{"compound": "Mo5W6V", "space_group": "Immm, No. 71", "method": "r2SCAN meta-GGA", "imaginary part of the interband dielectric function at 0.5 eV": 29, "imaginary part of the interband dielectric function at 0.75 eV": 28, "imaginary part of the interband dielectric function at 1 eV": 30, "imaginary part of the interband dielectric function at 1.25 eV": 31, "imaginary part of the interband dielectric function at 1.5 eV": 32, "imaginary part of the interband dielectric function at 2 eV": 24}
{"compound": "AlLa3", "space_group": "Pmmn, No. 59", "method": "r2SCAN meta-GGA", "imaginary part of the interband dielectric function at 3 eV": 12, "imaginary part of the interband dielectric function at 5 eV": 5.1}
{"compound": "Rh2Co3Ca2B4", "space_group": "Fmmm, No. 69", "method": "r2SCAN meta-GGA", "imaginary part of the interband dielectric function at 0.5 eV": 27, "imaginary part of the interband dielectric function at 0.75 eV": 28, "imaginary part of the interband dielectric function at 1 eV": 28, "imaginary part of the interband dielectric function at 1.25 eV": 28, "imaginary part of the interband dielectric function at 1.5 eV": 28, "imaginary part of the interband dielectric function at 2 eV": 19}
{"compound": "Os3BaCs2O12", "space_group": "R-3m, No. 166", "method": "r2SCAN meta-GGA", "imaginary part of the interband dielectric function at 3 eV": 12, "imaginary part of the interband dielectric function at 5 eV": 1.6}
{"compound": "Al5Ni2", "space_group": "P63/mmc, No. 194", "method": "r2SCAN meta-GGA", "imaginary part of the interband dielectric function at 0.5 eV": 102, "imaginary part of the interband dielectric function at 0.75 eV": 58, "imaginary part of the interband dielectric function at 1 eV": 36, "imaginary part of the interband dielectric function at 1.25 eV": 31, "imaginary part of the interband dielectric function at 1.5 eV": 27, "imaginary part of the interband dielectric function at 2 eV": 33}
{"compound": "Ga9ZnY2", "space_group": "P4/mmm, No. 123", "method": "r2SCAN meta-GGA", "imaginary part of the interband dielectric function at 0.5 eV": 129, "imaginary part of the interband dielectric function at 0.75 eV": 107, "imaginary part of the interband dielectric function at 1 eV": 89, "imaginary part of the interband dielectric function at 1.25 eV": 66, "imaginary part of the interband dielectric function at 1.5 eV": 53, "imaginary part of the interband dielectric function at 2 eV": 40}
{"compound": "AlRh2Sc6", "space_group": "Immm, No. 71", "method": "r2SCAN meta-GGA", "imaginary part of the interband dielectric function at 0.5 eV": 58, "imaginary part of the interband dielectric function at 0.75 eV": 50, "imaginary part of the interband dielectric function at 1 eV": 43, "imaginary part of the interband dielectric function at 1.25 eV": 34, "imaginary part of the interband dielectric function at 1.5 eV": 29, "imaginary part of the interband dielectric function at 2 eV": 19}
{"compound": "LaPt2Zn4", "space_group": "P42/mnm", "method": "r2SCAN meta-GGA", "imaginary part of the interband dielectric function at 3 eV": 13, "imaginary part of the interband dielectric function at 5 eV": 6.1}